First-principles data

rVV10 gives As_Se (site 3 of 3) in Pd1 Se6 Ta2 in C2/m, monoclinic (site fraction 1/30) a substitutional energy of 1.26 eV. r2SCAN predicts that I substituting for Te in Ni5InTe in P4/mmm (1 in 4) has a substitutional energy of 1.52 eV. r2SCAN predicts that Mo substituting for Zr in C15 ZrCr2 in Fd-3m (1 in 8) has a substitutional energy of 0.28 eV. vdW-DF gives Mg_Ni in hexagonal perovskite barium nickel trioxide (site fraction 1/6) (remark: doubtful: it includes the strain energy of another functional's geometry) a substitutional energy of -1.31 eV. PET-OMAD-S (machine-learned potential) predicts that Mg_Au (site 3 of 3) in Ag1 Au4 Ba2 Sb3 in C222, orthorhombic (site fraction 1/12) has a substitutional energy of 0.28 eV. r2SCAN+D3(BJ)-ATM+SOC predicts that Au substituting for Ag (9-fold site) in MgAgSb in I-4c2 (1 in 8) (remark: doubtful: it includes the strain energy of another functional's geometry) has a substitutional energy of -0.48 eV. PET-MAD-S 1.6 (machine-learned potential) gives Sb_Se (site 2 of 2) in niobium(IV) selenide (NbSe2) in Cm, monoclinic (site fraction 1/24) (remark: doubtful: it includes the strain energy of another functional's geometry) a substitutional energy of 2.07 eV. r2SCAN predicts that Y_Mo in molybdenum diphosphide (MoP2) in Cmc21, orthorhombic (site fraction 1/12) has a substitutional energy of 0.82 eV. r2SCAN gives Na_Ca in Al4 Au1 Ca2 Pd3 in P-4m2, tetragonal (site fraction 1/8) a substitutional energy of 1.38 eV. LDA predicts that Ga_Al (next to 3 As and 1 Sb) in Al2 As4 In5 Sb3 in Cm, monoclinic (site fraction 1/6) (remark: doubtful: it includes the strain energy of another functional's geometry) has a substitutional energy of 0.31 eV. PBEsol gives Fe_Co in Co1 In1 Sc3 in P63/mmc, hexagonal (site fraction 1/6) a substitutional energy of 0.54 eV. MACE-MPA-0 (machine-learned potential) gives Zn_Ag (site 2 of 4) in Ag4 Al7 in P1, triclinic (site fraction 1/12) (remark: doubtful) a substitutional energy of 0.15 eV. PET-OMat-S (machine-learned potential) gives Zn_Al in Al1 B4 Cr1 Fe2 in Pmmm, orthorhombic (site fraction 1/4) a substitutional energy of 0.67 eV. r2SCAN+rVV10 gives P_S (next to 5 Pb and 1 Sn) in Pb4 S5 Sn1 in C2/m, monoclinic (site fraction 1/15) (remark: doubtful: it includes the strain energy of another functional's geometry) a substitutional energy of 1.40 eV. HSE06 gives Pb_Sn in N1 Sn1 Ti2 in P63/mmc, hexagonal (site fraction 1/8) a substitutional energy of 0.59 eV. r2SCAN gives Hf substituting for Y (next to 5 P and 1 Se) in Y4P3Se in I4/mmm (1 in 16) a substitutional energy of 1.60 eV. r2SCAN+rVV10 predicts that Ti_Lu in La2 Lu1 O6 Y1 in P21/c, monoclinic (site fraction 1/4) has a substitutional energy of 1.85 eV. BEEF-vdW gives Mn_Ge in As4 Cd2 Ge1 in Pnma, orthorhombic (site fraction 1/4) (remark: doubtful: it includes the strain energy of another functional's geometry) a substitutional energy of 0.86 eV. r2SCAN+rVV10 predicts that Sb_Sn in B1 Sc3 Sn1 in R-3m, rhombohedral (site fraction 1/7) has a substitutional energy of -0.52 eV. r2SCAN+rVV10 gives vanadium at the chromium position in Cr2 Ti1 in Fd-3m, cubic (site fraction 1/16) a substitutional energy of -0.14 eV. r2SCAN+rVV10 gives Zn_Cu in Cu1 Pd2 Sc1 in P4/mmm, tetragonal (site fraction 1/8) a substitutional energy of 0.15 eV. r2SCAN predicts that Al_As (next to 3 Pd and 6 Y) in As1 Pd1 Y1 in P31m, trigonal (site fraction 1/9) (remark: doubtful) has a substitutional energy of 2.31 eV. MACE-MPA-0 (machine-learned potential) predicts that Hf_Zr in Ge2 Ni3 Zr1 in P63/mmc, hexagonal (site fraction 1/6) has a substitutional energy of 0.05 eV. SevenNet-l3i5 (machine-learned potential) predicts that Cu_Pd (12-fold site) in As1 Hg1 Pd5 in P4/mmm, tetragonal (site fraction 1/20) has a substitutional energy of 0.21 eV. PET-OMat-S (machine-learned potential) gives Ti_Nb (14-fold site) in C1 Ga1 Nb3 in Cmcm, orthorhombic (site fraction 1/18) a substitutional energy of -0.40 eV. r2SCAN+D3(BJ) gives Bi_Cd (4-fold site) in As3 Cd4 Na1 in R-3m, rhombohedral (site fraction 1/16) a substitutional energy of 1.50 eV. r2SCAN predicts that Mn_Si in akimotoite (magnesium metasilicate) (site fraction 1/8) has a substitutional energy of 2.54 eV. r2SCAN gives Se_Mg in magnesium aluminium oxide (MgAl2O4) in I41/amd, tetragonal (site fraction 1/4) a substitutional energy of 8.73 eV. r2SCAN gives S_As in As1 P3 Si2 Zn2 in C2, monoclinic (site fraction 1/4) a substitutional energy of 0.51 eV. MACE-MPA-0 (machine-learned potential) gives Zr substituting for Ti in TiPdTe4 in P-3m1 (1 in 4) (remark: doubtful: it includes the strain energy of another functional's geometry) a substitutional energy of -0.61 eV. MACE-MPA-0 (machine-learned potential) gives As_Au in blue gold (AuIn2) (site fraction 1/8) a substitutional energy of 0.72 eV. PBEsol gives Sn_Al (site 2 of 2) in Al3 Ga2 N5 in Imm2, orthorhombic (site fraction 1/15) a substitutional energy of 4.93 eV.